compound, space group, case, functional, remark, E_surf [J/m2], observed
tetragonal WSi2, I4/mmm, "(110) surface, 6.8 Å film", GGA-PBEsol, -, 2.53, -
titanium vanadium silicide (TiVSi4), "P2_1/m, #11", "(010) slab, 5.3 Å thick layer", LDA, doubtful: it includes the strain energy of another functional's geometry, 1.99, -
E-phase TiNiSi (001) surface, -, 10.5 Å thick layer, LDA, doubtful: it includes the strain energy of another functional's geometry, 3.04, -
zirconium titanium carbide (ZrTiC2), "P4/mmm, #123", "(110) slab, 9.1 Å thick layer", r²SCAN, doubtful: it includes the strain energy of another functional's geometry, 1.58, -
Ni4GeSi (100) surface, "Pmn2_1, #31", 3.7 Å thick layer, PET-MAD-S 1.6 (machine-learned potential), -, 1.94, -
WSiC2 (11-20) surface, "P6_3mc, #186", 7.8 Å thick layer, SevenNet-l3i5 (machine-learned potential), -, 2.61, -
ZrTiO4, I-4m2, "(100) surface, 5.9 Å film", SevenNet-l3i5 (machine-learned potential), -, 0.66, -
Pb2SnS2Se (010) surface, "Cm, #8", 8.5 Å thick layer, GGA-PBE, -, 0.19, -
TaNbC2, P-6m2, "(11-20) surface, 7.6 Å film", GGA-PBEsol, doubtful: it includes the strain energy of another functional's geometry, 2.80, -
orthorhombic BaCl2 (001) surface, "Pnma, #62", 4.7 Å thick layer, GGA-PBEsol, -, 0.19, -
palladium nickel germanide (PdNiGe), "P4/nmm, #129", "(100) slab, 3.6 Å thick layer", GGA-PBEsol, -, 1.69, -
Ti6CN5, C2/m, "(010) surface, 13.6 Å film", GGA-PBE, -, 2.59, -
beta-Si3N4 (0001) surface, -, 7.3 Å thick layer, GGA-PBEsol, doubtful: it includes the strain energy of another functional's geometry, 2.90, "Si3N4 (phase not stated): mean surface energy 1.8 J/m² (powder, clean, not oxidised)"
rock-salt ScN (110) surface, -, 7.9 Å thick layer, PET-MAD-S 1.6 (machine-learned potential), -, 3.14, -
TiSiO4 (100) surface, "Pmn2_1, #31", 8.5 Å thick layer, r²SCAN, doubtful: it includes the strain energy of another functional's geometry, 1.60, -
zirconium phosphide (ZrP2), "Pnma, #62", "(010) slab, 3.5 Å thick layer", GGA-PBE, -, 1.03, -
YSc5N6, C2/m, "(100) surface, 20.6 Å film", PET-MAD-S 1.6 (machine-learned potential), -, 1.60, -
L11 NiCu (10-10) surface, -, 5.8 Å thick layer, WC, doubtful: it includes the strain energy of another functional's geometry, 2.27, -
Heusler FeCo2In, Fm-3m, "(110) surface, 6.2 Å film", GGA-PBEsol, -, 1.91, -
Ga3PAsSb (11-20) surface, "P3m1, #156", 6.1 Å thick layer, GGA-PBE, doubtful: it includes the strain energy of another functional's geometry, 0.54, -
Hf-V compound HfV3, "Cmmm, #65", "(100) slab, 9.2 Å thick layer", GGA-PBEsol, -, 2.11, -
Ni-Cu-Sn compound Ni3CuSn2, "P-6m2, #187", "(11-20) slab, 4.3 Å thick layer", SevenNet-0 (machine-learned potential), -, 0.64, -
TiMo2, Fmmm, "(010) surface, 4.6 Å film", r2SCAN+rVV10, doubtful: it includes the strain energy of another functional's geometry, 2.89, -
Fe-Ni compound Fe3Ni2, "I4/mmm, #139", "(110) slab, 5.3 Å thick layer", GGA-PBE, -, 2.38, -
HfZrO4, Pmmn, "(010) surface, 7.2 Å film", MACE-MPA-0 (machine-learned potential), -, 0.88, -
orthorhombic PtSi, Pnma, "(010) surface, 9.0 Å film", GGA-PBEsol, doubtful: it includes the strain energy of another functional's geometry, 1.71, -
barium strontium oxide (BaSrO2), "P4/mmm, #123", "(110) slab, 8.0 Å thick layer", rigid-ion Morse (force field), -, 0.54, -
titanium chromium carbide (TiCrC2), "R-3m, #166", "(11-20) slab, 8.8 Å thick layer", GGA-PBEsol, doubtful, 3.07, -
antifluorite Li2Te (111) surface, -, 7.4 Å thick layer, GGA-PBEsol, -, 0.27, -
Cr-Sn compound CrSn2, "P6_222, #180", "(0001) slab, 5.0 Å thick layer", GGA-PBEsol, -, 0.59, -
gallium aluminum antimonide (GaAlSb2), "Pmc2_1, #26", "(010) slab, 15.2 Å thick layer", SevenNet-0 (machine-learned potential), -, 0.43, -
rock-salt HfC, Fm-3m, "(001) surface, 11.5 Å film", r²SCAN, doubtful: it includes the strain energy of another functional's geometry, 1.87, "HfC (phase not stated): mean surface energy 1.825 J/m² (1773 K, multiphase equilibrium)"